Au1 Pd2 Pt9 (P4/mmm), Ni substituting for Pt (NiPt) (site 3 of 4), 1 out of 36 / GGA-PBEsol / DOS near E_F (about ±0.4 eV) 1.437 states/eV per atom / spin polarisation near the Fermi level -3.24 % / maximum site-projected spin moment 0.679 μB